Computed values

When an In-for-Sn substitution in tin germanide (SnGe<sub>2</sub>) in No. 141 (site fraction 1/10) is calculated with DFT-PBEsol, the mean density of states in a window of roughly ±0.4 eV centred on E<sub>F</sub> is 0.167 states/eV per atom.
We ran rVV10 on S<sub>4</sub>SeTaTeZr<sub>2</sub> in No. 8 and found that its mean density of states in a window of roughly ±0.4 eV centred on E<sub>F</sub> is 0.426 states/eV per atom, its G<sub>VRH</sub> is 21.19 GPa, its Young's modulus (Voigt–Reuss–Hill average) is 52.79 GPa, its highest phonon frequency at q = 0 for the cell used in the calculation is 320.5 cm^-1, its mixing enthalpy with respect to Cm Zr<sub>2</sub>TaSe<sub>5</sub>Te and Cm Zr<sub>2</sub>TaS<sub>5</sub>Te is -4.715 meV atom⁻¹ and its Poisson's ratio (Voigt–Reuss–Hill average) is 0.246.
We ran DFT-r2SCAN on a Pb-for-Bi substitution in intermetallic Au<sub>2</sub>SnBi in No. 187 (site fraction 1/8) and found that its mean density of states in a window of roughly ±0.4 eV centred on E<sub>F</sub> is 0.399 states/eV per atom.
When intermetallic CuSn<sub>2</sub> (001) in No. 62 (11.7-Å-thick slab) is calculated with DFT (LDA), the surface energy σ is 0.56 J/m2.